DFT results

PbO [P63mc]
functional: hybrid DFT (HSE06)
average electron effective mass: 0.52 m₀

Ag2InBS4 [I-4], (100) surface, 11.1 Å film
functional: r2SCAN+D4
theoretical minimum vertical band gap: 1.702 eV

Mg5Rh2Pt [Pbam, orthorhombic], neutral magnesium vacancy (V_Mg) (13-fold site), supercell of 32 atoms
functional: LAK
near-Fermi-level density of states (DOS, window half-width ≈ 0.4 eV): 0.336 states/eV per atom

V6Fe7 [R-3m, rhombohedral]
functional: DFT (r2SCAN)
remark: doubtful
a-axis lattice constant: 4.674 Å
unit-cell edge length c: 25.26 Å
D_calc: 7.260 g/cm^3
average nearest-neighbor distance ⟨dNN⟩: 2.412 Å
minimum nearest-neighbour distance: 2.272 Å